DFT results

compound  space group  case  theory  remark  ΔEf [eV/atom]  expt.
MnFeNi6  P4/mmm  -  SevenNet-l3i5 (machine-learned potential)  -  -0.08  -
Al3B3N4As2  Amm2  -  PET-OMat-S (machine-learned potential)  doubtful: it includes the strain energy of another functional's geometry  -0.35  -
TlGaBi2  P4/mmm  -  PBE  -  0.07  -
Ta2HfNbV2C4  Pm  -  AM05  -  -0.62  -
InLiO  P4/mmm  -  PW91  -  -1.23  -
OsCoNiSi6  Imm2  -  MS2  doubtful: it includes the strain energy of another functional's geometry  -0.17  -
Y4Cr3B6  R-3m  -  PBE  -  -0.36  -
TiGeC2  P63mc  -  PET-MAD-S 1.6 (machine-learned potential)  -  0.06  -
SrBiTe2F  -  2D sheet  SevenNet-l3i5 (machine-learned potential)  -  -1.58  -
LiAgH2  I41/amd  -  LDA  -  -0.19  -
WSeTe  -  2D sheet  PBEsol  doubtful: it includes the strain energy of another functional's geometry  -0.26  -
Ga2Te3  R-3m  -  PET-OMat-S (machine-learned potential)  doubtful: it includes the strain energy of another functional's geometry  -0.14  Ga2Te3 (F-43m): formation enthalpy = -193 kJ/mol (298 K, calorimetry)
chalcopyrite AgInSe2  -  -  PET-MAD-S 1.6 (machine-learned potential)  -  -0.53  formation enthalpy = -241.8 kJ/mol, or -0.6265 eV/atom
Ni3WO6  R3  -  PBE  doubtful: it includes the strain energy of another functional's geometry  -1.29  -
W2MoO9  Cmmm  -  LDA  doubtful: it includes the strain energy of another functional's geometry  -2.37  -
Dy2Fe3Ga2Ge3  Ibam  -  PBE  -  -0.44  -
In3GaSbAs3  Pm  -  LDA  -  -0.16  -
ScRuFe2O6  R3  -  PBE  doubtful  -1.66  -
Ta4Co7Ag  C2/m  -  LDA  doubtful: it includes the strain energy of another functional's geometry  -0.12  -
HfGeO4  I-4m2  -  PBE  doubtful: it includes the strain energy of another functional's geometry  -2.50  -
Pb3Ti2O7  I4/mmm  -  LAK  doubtful: it includes the strain energy of another functional's geometry  -2.38  -
TaNb2WC4  R3m  -  PET-OMAD-S (machine-learned potential)  -  -0.44  -
Sn3GeSi2  Imm2  -  r²SCAN  doubtful: it includes the strain energy of another functional's geometry  0.13  -
MgAl2As2  R-3m  -  PET-MAD-S 1.6 (machine-learned potential)  -  -0.46  -
Ga4NP2Sb  P-4m2  -  PBEsol  doubtful: it includes the strain energy of another functional's geometry  -0.15  -
TaP2  C2/m  -  PBE  -  -0.73  -
CoZnTe2  P3m1  -  MACE-MPA-0 (machine-learned potential)  -  -0.11  -
MgZnAl4O8  F-43m  -  PBE  -  -2.81  -
ordered In0.5Ga0.5N  P3m1  -  PBEsol  -  -0.22  -
Ba2HfZrO6  P4/mmm  -  LDA  -  -3.73  -
CrTaSe4  P-6m2  -  LDA  doubtful: it includes the strain energy of another functional's geometry  -0.62  -
AuSbS2  P3m1  -  PBEsol  -  0.06  -